First-principles data

NaAg₂ScCl₆ (R3)
functional: DFT (PBEsol)
heat of formation: -1.42 eV per atom

Cr₂GaN (R3m), FM state
functional: DFT (r2SCAN)
remark: doubtful
heat of formation: -0.35 eV per atom

ZrRhCuIn (F4̄3m)
functional: RPA@r2SCAN
heat of formation: -0.50 eV per atom

MoIr (R-3m)
functional: DFT-LDA
heat of formation: -0.13 eV per atom

HgMgSeTe (Pmn2₁)
functional: SCAN
heat of formation: -0.74 eV per atom

EuMg₅ (F4̄3m)
functional: hybrid DFT (HSE06)
heat of formation: -0.03 eV per atom

Al₃IrO (R3̄c)
functional: DFT (r2SCAN)
heat of formation: -1.01 eV per atom

MgIrNiIn (F4̄3m)
functional: rSCAN
heat of formation: -0.29 eV per atom